Simulation summary

* the reaction cyclo[CH(SiI2)CHCHCHCH]* → (Cp)* + SiI2* on Si-terminated TiSi(210) (axes b < c < a): harmonic transition-state theory on optB88-vdW//rev-vdW-DF2 (remark: the same calculation in rev-vdW-DF2 missed its lab check on barriers; close to its periodic image, so may depend on the cell's size; the saddle is mainly another motion than the bond's breaking; further bonds break past the saddle) 200 °C forward rate constant, log10(k/s⁻¹) 11.3, 300 °C forward rate constant, log10(k/s⁻¹) 11.6, 400 °C forward rate constant, log10(k/s⁻¹) 11.8
* reaction Mo(C6H6)* → Mo(cyclo[CCHCHCHCHCH])* + H* on Si-terminated tetragonal MoSi2(112): harmonic transition-state theory on optB88-vdW//rev-vdW-DF2 (remark: the same calculation in rev-vdW-DF2 missed its lab check on barriers) 200 °C forward rate constant, log10(k/s⁻¹) -5.7, 300 °C forward rate constant, log10(k/s⁻¹) -2.4, 400 °C forward rate constant, log10(k/s⁻¹) -0.1, log10 of the reverse reaction rate per site in s⁻¹ at unit coverages and 300 °C -4.2
* transfer of one hydrogen atom from adsorbed MoO(NH$_2$)Cl to the Mo/N-terminated β-Mo$_2$N(001) surface to leave adsorbed MoO(NH)Cl: harmonic transition-state theory on optB88-vdW//rev-vdW-DF2 (remark: the same calculation in rev-vdW-DF2 missed its lab check on barriers) 200 °C forward rate constant, log10(k/s⁻¹) 0.2, 300 °C forward rate constant, log10(k/s⁻¹) 2.5, 400 °C forward rate constant, log10(k/s⁻¹) 4.1, log10 of the reverse reaction rate per site in s⁻¹ at unit coverages and 300 °C 2.6
* BO* → B* + O* on Al-terminated Al$_3$Ti(110): harmonic transition-state theory on rev-vdW-DF2 (remark: this method missed its lab check on barriers) 200 °C forward rate constant, log10(k/s⁻¹) -0.2, 300 °C forward rate constant, log10(k/s⁻¹) 2.0, 400 °C forward rate constant, log10(k/s⁻¹) 3.6
* reaction HiPr-amd* → iPr-amd* + H* on Cu(111), HiPr-amd: N,N'-diisopropylacetamidine, iPr-amd: N,N'-diisopropylacetamidinate: harmonic transition-state theory on RPBE//rev-vdW-DF2 (remark: the reactant is unbound in this method, so this means little) 200 °C forward rate constant, log10(k/s⁻¹) 0.4, 300 °C forward rate constant, log10(k/s⁻¹) 2.6, 400 °C forward rate constant, log10(k/s⁻¹) 4.1
* the reaction SiClF3* → SiClF2* + F* on Si-terminated tetragonal WSi2(112): harmonic transition-state theory on r2SCAN+rVV10//rev-vdW-DF2 (remark: the same calculation in rev-vdW-DF2 missed its lab check on barriers) 200 °C forward rate constant, log10(k/s⁻¹) 2.9, 300 °C forward rate constant, log10(k/s⁻¹) 4.5, 400 °C forward rate constant, log10(k/s⁻¹) 5.5, log10 of the reverse reaction rate per site in s⁻¹ at unit coverages and 300 °C -5.7, log10 of the reaction probability per gas-surface collision at 300 °C -8.8
* SiCl2CH2CHCH2(a) → SiClCH2CHCH2(a) + Cl(a) on the Si-terminated (111) face of CoSi2: harmonic transition-state theory on r2SCAN+rVV10//rev-vdW-DF2 (remark: the same calculation in rev-vdW-DF2 missed its lab check on barriers) 200 °C forward rate constant, log10(k/s⁻¹) 7.8, 300 °C forward rate constant, log10(k/s⁻¹) 8.7, 400 °C forward rate constant, log10(k/s⁻¹) 9.3, log10 of the reverse reaction rate per site in s⁻¹ at unit coverages and 300 °C 9.7
* the reaction MoOCl4* → MoOCl3* + Cl* on Mo(110) precovered with 10.7 NH per nm², 1.12 nm² cell: harmonic transition-state theory on rev-vdW-DF2 (remark: this method missed its lab check on clean surfaces' barriers; the layer rearranges into a higher form than its reference, and a lower one may exist; may be too fast, as any rise to the separated fragments isn't counted) 200 °C forward rate constant, log10(k/s⁻¹) 9.9, 300 °C forward rate constant, log10(k/s⁻¹) 10.3, 400 °C forward rate constant, log10(k/s⁻¹) 10.7, common logarithm of the reaction probability per surface collision from the gas phase at 300 °C, layer blocking not included 0.0